Computed values

With transition-state theory on rev-vdW-DF2//r2SCAN+rVV10, we obtain for (ethylcyclopentadienyl)(pyrrolyl)ruthenium adsorbed on clean Cu(111) surface (A = 0.88 nm², P = 10 Pa) (remark: this method missed its lab check on desorption; a lower, reacted state exists; crowded by its periodic images) a log10 of the fractional coverage of physisorbed or chemisorbed intact molecules in equilibrium with the gas at 250 °C, not counting reactions of -2.2.
With transition-state theory on optB88-vdW//r2SCAN+rVV10, we obtain for RuO4 adsorbed on a full inhibitor layer of 1,3-dimethylimidazol-2-ylidene (bound by IMe → C5H7N2* + ½ H2; 3.8 per nm²) on clean Ru(0001) surface (A = 1.57 nm², P = 10 Pa) (remark: not checked against measurements; the adsorbed precursor is ionized, so this holds only at about one per cell; with estimated vibrations) a log10 of the fractional coverage of physisorbed or chemisorbed intact molecules in equilibrium with the gas at 250 °C, not counting reactions of 0.0.
Calculations on GaCl3 adsorbed on non-crystalline SiO2 with 4.1 surface OH groups per square nanometer (A = 1.45 nm², P = 10 Pa) with transition-state theory on optB88-vdW//r2SCAN+rVV10 (remark: not checked against measurements; one patch of a glass that a learned potential made; the slab has a lower form) yield a log10 of the fractional coverage of physisorbed or chemisorbed intact molecules in equilibrium with the gas at 250 °C, not counting reactions of -1.5.
With transition-state theory on optB88-vdW//r2SCAN+rVV10, we obtain for MoOCl4 adsorbed on a full inhibitor layer of butanal (bound by butanal → C4H7O* + ½ H2; 4.0 per nm²) on clean W(110) surface (A = 1.48 nm², P = 10 Pa) (remark: not checked against measurements; it binds more strongly between the inhibitors; rates may be too high at low temperature; the adsorbed precursor is ionized, so this holds only at about one per cell; with estimated vibrations) a log10 of the fractional coverage of physisorbed or chemisorbed intact molecules in equilibrium with the gas at 400 °C, not counting reactions of -3.6.
Calculations on tricarbonyl(2,3-dimethylbutadiene)ruthenium adsorbed on β-Si3N4(0001) with 6.0 OH and 6.0 NH per nm² (1.50 nm² cell, gas at 10 Pa) with transition-state theory on r2SCAN+rVV10 (remark: not checked against measurements; the slab has a lower form) yield a log10 of the fractional coverage of physisorbed or chemisorbed intact molecules in equilibrium with the gas at 250 °C, not counting reactions of -8.6.
Calculations on dimethylbis(methylcyclopentadienyl)hafnium adsorbed on non-crystalline Ta2O5 with 4.7 surface OH groups per square nanometer (A = 1.27 nm², P = 10 Pa) with transition-state theory on ωB97M-V//r2SCAN+rVV10 (remark: not checked against measurements; one patch of a glass that a learned potential made; the slab has a lower form) yield a log10 of the fractional coverage of physisorbed or chemisorbed intact molecules in equilibrium with the gas at 250 °C, not counting reactions of -0.8.
With transition-state theory on HSE06-D3(BJ)//r2SCAN+rVV10, we obtain for Mo(CO)6 adsorbed on a full inhibitor layer of isopropanol (bound by iPrOH + OH* → C3H7O* + H2O; 3.6 per nm²), less one molecule per cell, on non-crystalline Al2O3 with 7.2 surface OH groups per square nanometer (A = 1.11 nm², P = 10 Pa) (remark: not checked against measurements; one patch of a glass that a learned potential made; the slab has a lower form; with estimated vibrations) a log10 of the fractional coverage of physisorbed or chemisorbed intact molecules in equilibrium with the gas at 250 °C, not counting reactions of -6.7.
With transition-state theory on r2SCAN+rVV10, we obtain for bis(tert-butylimido)bis(dimethylamido)molybdenum adsorbed on a full inhibitor layer of (dimethylamino)trimethylsilane (bound by SiMe3(NMe2) → SiC5H14N* + ½ H2; 2.0 per nm²), less one molecule per cell, on clean Mo(110) surface (A = 1.54 nm², P = 10 Pa) (remark: not checked against measurements; with estimated vibrations) a log10 of the fractional coverage of physisorbed or chemisorbed intact molecules in equilibrium with the gas at 250 °C, not counting reactions of 0.0.
Calculations on tricarbonyl(trimethylenemethane)ruthenium adsorbed on a full inhibitor layer of ethanol (bound by EtOH + OH* → C2H5O* + H2O; 4.1 per nm²) on amorphous TiO2 with 4.1 OH per nm² (1.46 nm² cell, gas at 10 Pa) with transition-state theory on optB88-vdW//r2SCAN+rVV10 (remark: not checked against measurements; one patch of a glass that a learned potential made; with estimated vibrations) yield a log10 of the fractional coverage of physisorbed or chemisorbed intact molecules in equilibrium with the gas at 250 °C, not counting reactions of -6.3.
Calculations on AsH3 adsorbed on Si0.5Ge0.5(100)-(2×1), with one Cl on each dimer atom (1.22 nm² cell, gas at 10 Pa) with transition-state theory on r2SCAN+rVV10 (remark: not checked against measurements; one random arrangement of the alloy) yield a log10 of the fractional coverage of physisorbed or chemisorbed intact molecules in equilibrium with the gas at 250 °C, not counting reactions of -8.9.
Calculations on tetrakis(dimethylamido)hafnium adsorbed on a full inhibitor layer of pyrrole (bound by pyrrole + OH* → C4H4N* + H2O; 3.3 per nm²), less one molecule per cell, on amorphous HfO2 with 6.7 OH per nm² (1.19 nm² cell, gas at 10 Pa) with transition-state theory on ωB97M-V//r2SCAN+rVV10 (remark: not checked against measurements; one patch of a glass that a learned potential made; with estimated vibrations) yield a log10 of the fractional coverage of physisorbed or chemisorbed intact molecules in equilibrium with the gas at 250 °C, not counting reactions of -2.9.
Calculations on bis(ethylcyclopentadienyl)ruthenium adsorbed on a full inhibitor layer of hexamethyldisilazane (bound by SiMe3(NHSiMe3) → Si2C6H18N* + ½ H2; 1.7 per nm²) on pristine (100) surface of TiN (A = 1.78 nm², P = 10 Pa) with transition-state theory on r2SCAN+rVV10 (remark: not checked against measurements; its electronic state is in doubt; with estimated vibrations) yield a log10 of the fractional coverage of physisorbed or chemisorbed intact molecules in equilibrium with the gas at 250 °C, not counting reactions of -5.1.